Calculated properties

crystal, symmetry, case, theory, remark, highest zone-center phonon frequency [cm-1]
ordered Cd0.6Mg0.4Te, I-4m2, -, GGA-PBEsol, without LO-TO splitting, 276
selenium monosulfide, P1, "(010) biaxial strain, ε∥ = +3%, ε⊥ = 0", rVV10, doubtful: it relaxed to a cell whose proportions differ from the given one's by over 8%; without LO-TO splitting, 383
ordered AuBr0.5I0.5, P4_2cm, -, HSE06+D3(BJ), doubtful: it relaxed to a cell whose proportions differ from the given one's by over 8%; without LO-TO splitting, 237
Tl2GeS, I-42d, -, PET-MAD-S 1.6 (machine-learned potential), without LO-TO splitting, 209